Calculated properties

| formula | space group | system | functional | result |
|---|---|---|---|---|
| monoclinic HfTl$_2$Se$_3$ | P2$_1$/m, monoclinic | 2D form, 1 layer | optB88-vdW | ionization energy 4.26 eV |
| monoclinic Zr$_5$HfP$_2$As$_2$ | Cm, monoclinic | - | HSE06 | calculated band gap 0.00 eV |
| Na2LaO6I | R-3 | Cl substituting for O, 1 in 18 | r2SCAN | net spin moment of the cell 1 μB; largest spin moment on one atom 0.162 μB |
| monoclinic V$_3$Ba$_2$O$_9$ | P2$_1$, monoclinic | - | OFR2 | largest spin moment on one atom 0.934 μB |
| monoclinic Pt$_2$S$_3$ | C2/m, monoclinic | P substitutional on S (P$_{S}$) (site 3 of 3), 1 in 18 | r2SCAN+D3(BJ) | density of states within about 0.4 eV of the Fermi level 0.213 states/eV per atom |
| TiNiSi4 | C2/m | neutral Ni-on-Ti antisite, 36-atom cell, from the pure elements | r2SCAN | formation energy 2.10 eV |
| BaIr | Pnma | - | PBEsol | volume 29.4 Å³/atom |
| Ti5GaSi2 | I4/mcm | neutral Ti vacancy (14-fold site), 32-atom cell | r2SCAN | mean outward shift of the defect site's first shell of neighbours -0.006 Å; largest shift of a host atom 0.109 Å |
| cubic TlKCl$_2$ | Fm$\bar{3}$m, cubic | - | TASK | hole mass (harmonic mean over directions) 1.857 m_e |
| Co2TmGe2 | I4/mmm | - | LDA+U | density of states within about 0.2 eV of the Fermi level 1.249 states/eV per atom; spin polarisation near the Fermi level -49.95 %; largest spin moment on one atom 1.799 μB |
| CsRbCaCl4 | - | (100) film, about 8 Å thick, with Sr for the outermost Ca | HSEsol | electron affinity 1.22 eV |
| orthorhombic Ga$_4$CoIrSc$_2$ | Amm2, orthorhombic | - | PBEsol | elastic Debye temperature 306.1 K |
| orthorhombic ZnCd$_2$S$_2$Se | Cmc2$_1$, orthorhombic | - | M08-SO | calculated band gap 4.02 eV |
| monoclinic Sn$_2$GaNb$_5$ | C2/c, monoclinic | - | HSE06 | density of states within about 0.4 eV of the Fermi level 0.467 states/eV per atom |
| Zr4C2O | C2/m | - | SevenNet-l3i5 (machine-learned potential) | lowest optical phonon at the zone centre (negative if imaginary) 138.2 cm⁻¹ |
| tetragonal InAgGeO$_4$(100) | I$\bar{4}$, tetragonal | 8.1 Å film | SOGGA | ionization energy 6.96 eV |